Simulation summary

Formula	Space group	System	Theory	Remark	Result
Bi2Ni2S5	P3	-	r²SCAN+rVV10	-	density 6.08 g/cm³; energy above competing phases 61 meV/atom; cohesive energy 3.78 eV/atom; states at Fermi level 0.09 per eV per atom
orthorhombic Pd5As3	Amm2, no. 38	-	r²SCAN+rVV10	-	volume 16.1 Å³ per atom
W2S3	P21/m	no spin	r²SCAN+rVV10	-	density 9.39 g/cm³; cohesive energy 5.82 eV/atom; states at Fermi level 0.248 per eV per atom
tetragonal CuMoO4 (copper molybdate)	I4_1md, no. 109	-	r²SCAN+U	-	density 5.69 g/cm³; energy above competing phases 117 meV/atom
MoTcBr7	P-1	-	r²SCAN+rVV10	-	formation energy -0.65 eV per atom
orthorhombic ZnGeSb2(103) surface	Pmma, no. 51	-	r²SCAN+rVV10	-	work function 4.31 eV
FeAgAl2	P4/mmm	-	r²SCAN	-	largest atomic moment 1.09 μB; magnetisation 0.00 T; size of the spin polarisation at Fermi level 0.00 %; lead of parallel spins over the best other order -17 meV per magnetic atom
PbNdMgOsO6	P21	-	HSE	4f levels left out	theoretical least direct gap 2.57 eV
monoclinic TeS2 (tellurium disulfide)	C2, no. 5	-	r²SCAN+rVV10	-	formation energy 0.05 eV per atom
Bi2MnSnS6	Pnnm	-	r²SCAN+rVV10	-	theoretical band gap 0.00 eV
orthorhombic Os3ReO8	Immm, no. 71	-	r²SCAN	-	volume 10.8 Å³ per atom
trigonal Co2IrO4	P-3m1, no. 164	-	r²SCAN+U	the magnetic order is undecided	net magnetic moment 0.00 μB per atom